Simulation summary

Hf5CN4 [R-3m] / LDA / electronic density of states near the Fermi level (within about 0.4 eV): 0.257 states/eV per atom
gold aluminum telluride (AuAlTe2) [R3m], aluminum-site lead, 1/7 substitution / PBEsol / electronic density of states near the Fermi level (within about 0.4 eV): 0.156 states/eV per atom